Compound, System, Functional, Remark, Result
Si DB backed by three Si atoms near the Si(001)/HfO2 interface, "0.6 Å into the Si from interface 1, the upper (001) face of Si against HfO2, total charge 0, reaction: Si-H + NH3 → Si-NH2 + H2", r2SCAN+rVV10, one path at one site in one model; the bonds that change differ from those named; not checked against measurements, "EIS − [E(neutral passivated site) + E(NH3, gas)] 0.41 eV; ΔETS relative to a lone neutral passivated DB and NH3 gas 0.75 eV; energy of the final configuration relative to an isolated uncharged passivated centre and one NH3 molecule in vacuum 0.22 eV"
Si dangling bond back-bonded to three O atoms near the interface of SiO2 on Si0.75Ge0.25(110) strained to Si, "4.3 Å into the amorphous SiO2 from interface 2, total charge 0, reaction: Si-H + NH3 → Si-NH2 + H2", RPBE, one path at one site in one model; an end point may not be fully relaxed; may include a change elsewhere in the stack; the path dips below its start; the reactants have a lower arrangement; not checked against measurements, "EIS − [E(neutral passivated site) + E(NH3, gas)] 1.47 eV"
Si dangling bond back-bonded to three O atoms near the interface of SiO2 on Si0.5Ge0.5(001) strained to Si, "3.6 Å into the amorphous SiO2 from interface 2, total charge 0, reaction: Si-H + NH3 → Si-NH2 + H2", HSE06, one path at one site in one model; an end point may not be fully relaxed; the reactants have a lower arrangement; not checked against measurements, "EIS − [E(neutral passivated site) + E(NH3, gas)] 0.21 eV"
a Ga dangling bond (backed by three N) near the interface of SiO2 on the polar faces of Al0.25Ga0.75N, "0.6 Å into the Al0.25Ga0.75N from interface 1, the metal face, (0001), of Al0.25Ga0.75N against SiO2, total charge 0, reaction: among the atoms of Ga-H + NH3, a step that breaks Ga-H, Ga-O and N-H and forms Al-N, Al-H, Ga-O and H-H", RPBE, one path at one site in one model; the H2 is bound to the site; not checked against measurements, "EIS − [E(neutral passivated site) + E(NH3, gas)] -0.63 eV; energy of the final configuration relative to an isolated uncharged passivated centre and one NH3 molecule in vacuum 0.27 eV"
Si DB backed by three Si atoms near the Si(001)/Al2O3 interface, "0.9 Å into the Si from interface 1, the upper (001) face of Si against Al2O3, total charge 0, reaction: Si-H + NH3 → Si-NH2 + H2", RPBE, one path at one site in one model; an end point may not be fully relaxed; the path dips below its start; not checked against measurements, "EIS − [E(neutral passivated site) + E(NH3, gas)] 1.54 eV"